Q: What does HISS + one-dimensional multiphonon theory with HSE06 coupling give for a vacancy of C in 3C-SiC [F-43m] (net spin 1 μB at charge +1 and 0 μB at charge 0) (remark: a lower electronic state was found; other routes probably dominate; depends on where the coupling is taken; such values missed their lab check badly, and real capture can be far faster)?
A: The σn(T = 300 K) for direct multiphonon capture of an electron at a defect of charge +1 is 5.2e-19 cm².

Q: What does HISS + one-dimensional multiphonon theory with HSE06 coupling give for the La(Hf) defect in HfO2 [#29] (total spin moment of 3 μB in the +2 charge state and 2 μB in the +1 charge state) (remark: the same atoms are lower as another defect; the spin is unsure; the carrier changes its orbital on the way; from an extrapolated curve; such values missed their lab check badly, and real capture can be far faster)?
A: The σp (direct multiphonon, 300 K, q = +1) is 5.4e-17 cm².

Task: estimate the HISS + one-dimensional multiphonon theory with HSE06 coupling result for Re on Al's site in wurtzite AlN [P63mc] (net spin 0 μB at charge 0 and 1 μB at charge -1, in a metastable form at charge -1) (remark: from an extrapolated curve; such values missed their lab check badly, and real capture can be far faster).
Answer: σn(T = 300 K) for direct multiphonon capture of an electron at a defect of charge 0 4.6e-17 cm²

Q: What does HSE06 + one-dimensional multiphonon theory give for the H(i)-F(O) complex in alpha-Al2O3 (total spin moment of 1 μB in the -1 charge state and 0 μB in the -2 charge state, with a metastable structure in the -1 charge state) (remark: one charge is never the lowest (negative U); it has rearranged away from the named sites; such values missed their lab check badly, and real capture can be far faster)?
A: The σn(T = 300 K) for direct multiphonon capture of an electron at a defect of charge -1 is 4.4e-18 cm², the σn(T = 150 K) for direct multiphonon capture of an electron at a defect of charge -1 is 1.6e-19 cm², the σn(T = 450 K) for direct multiphonon capture of an electron at a defect of charge -1 is 2.5e-17 cm², the electron capture coefficient Cn at 300 K by direct multiphonon capture, initial charge state -1 is 8.3e-11 cm³/s and the thermal activation energy of σn near 300 K, electron capture at q = -1 is 0.12 eV.